1. Ir5Ga2Si in Pbam: r2SCAN interband imaginary permittivity ε″ at 3 eV 17, interband imaginary permittivity ε″ at 5 eV 8.6
2. Zr$_{4}$CuSi$_{4}$ in C2/m: r2SCAN interband imaginary permittivity ε″ at 3 eV 13, interband imaginary permittivity ε″ at 5 eV 12
3. La2YZrAs4 in P2/m: r2SCAN+rVV10 interband imaginary permittivity ε″ at 3 eV 9.7, interband imaginary permittivity ε″ at 5 eV 9.8
4. SrAg$_{2}$P$_{2}$ in I4/mmm: r2SCAN interband imaginary permittivity ε″ at 3 eV 7.8, interband imaginary permittivity ε″ at 5 eV 9.3